Within r²SCAN, Ca2CdC3N6 (space group C2/m) is found to have a mean distance from Cd to its 6 nearest neighbours of 2.402 Å and a mean distance from Ca to its 6 nearest neighbours of 2.452 Å.